Computed values

| Crystal | Space group | Theory | Result |
|---|---|---|---|
| monoclinic AlSe$_3$Y | Pm | r²SCAN+rVV10 | splitting of the top two valence bands 0.00 eV |
| rhombohedral MgNp$_3$O$_{12}$Rb$_2$ | R$\bar{3}$m | r2SCAN | calculated band gap 0.6 eV |
| monoclinic Na$_2$H$_2$P$_2$O$_7$·6H$_2$O | C2/c | r²SCAN+rVV10 | compression modulus 31 GPa |
| cubic Zn23Zr6B | Fm-3m, cubic | r2SCAN | reflectivity at 450 nm 51 %; reflectivity at 550 nm 56 %; reflectivity at 633 nm 57 %; reflectivity at 650 nm 57 % |
| monoclinic Ge$_2$O$_7$ScY | C2 | r2SCAN | electron effective mass 0.50 m0 |
| orthorhombic Al$_2$Au$_3$La | Cmmm | r2SCAN | E$_f$ -0.7 eV/atom |
| trigonal Cl$_6$CsInNp | P312 | r²SCAN+rVV10 | neptunium site moment 2.88 μ_B |
| trigonal Hf$_2$InRh$_3$ | P$\bar{3}$m1 | r2SCAN | N(E$_F$) including spin-orbit coupling 0.75 per eV per atom |